DFT results

We ran DFT (PBEsol) on Mg2GeO4 (space group P-3m1) and found that its effective mass of electrons is 0.37 m_0.
We ran DFT (PBEsol) on Na4H2O2BrCl (space group Pm) and found that its effective mass of electrons is 0.38 m_0.
We ran HLE17 on SrCaAgAs (space group F$\bar{4}$3m) (remark: doubtful: the gap is so narrow that the bands may be inverted) and found that its effective mass of electrons is 0.20 m_0.
We ran r2SCAN meta-GGA on Ca$_2$In$_4$SO$_7$ (space group R3m) and found that its effective mass of electrons is 0.29 m_0.